Computed values

| formula | space group | case | method | remark | result |
|---|---|---|---|---|---|
| w-AlN | - | substitutional iridium impurity at the aluminum site, net magnetization 2 μB (q = -2), 1 μB (q = -3), metastable geometry for q = -3 | HSE | such energies were too low in their lab check | vertical excitation energy from the defect level to the CBM, initial charge state -3 1.33 eV; vertical optical emission energy, defect to valence band, charge -3 before capture 4.26 eV |
| hexagonal La2O3 | P-3m1 | substitutional iron impurity at the lanthanum site, total spin moment of 4 μB in the -1 charge state and 3 μB in the -2 charge state | HISS | it has rearranged away from the named sites; a lower electronic state was found; such values missed their lab check | vertical excitation energy from the defect level to the CBM, initial charge state -2 2.54 eV |
| monoclinic ZrO2 | - | substitutional selenium impurity at the oxygen site, O site type: 4 × Zr at mean 2.21 Å, spin polarization 0 μB at q = +6 and 1 μB at q = +5, metastable minimum used for q = +6 | r²SCAN | it has rearranged away from the named sites; one charge is never the lowest (negative U); an unsure charge correction; the host also self-traps holes; such energies were too low in their lab check | E_abs for hole photoemission to the valence band from q = +6 (vertical) 2.94 eV |
| monoclinic HfO2 | - | defect pair of a hydrogen interstitial and interstitial oxygen, net magnetization 1 μB (q = +2), 0 μB (q = +1), metastable geometry for q = +1 | HISS | the pair isn't bound at some charges; one charge is only metastable; the host also self-traps holes; such values missed their lab check | E_abs for hole photoemission to the valence band from q = +2 (vertical) 3.06 eV |
| HfZrO4 | Pc | Ta on Hf's site, net spin 0 μB at charge +1 and 1 μB at charge 0 | r²SCAN | such energies were too low in their lab check | vertical excitation energy from the defect level to the CBM, initial charge state 0 1.34 eV |
| alpha-Al2O3 | - | defect pair of a substitutional yttrium impurity at the aluminum site and an oxygen vacancy, total spin moment of 1 μB in the -1 charge state and 0 μB in the -2 charge state | HISS | the spin is unsure; a lower electronic state was found; such values missed their lab check | vertical excitation energy from the defect level to the CBM, initial charge state -2 2.12 eV; vertical optical emission energy, defect to valence band, charge -2 before capture 7.33 eV |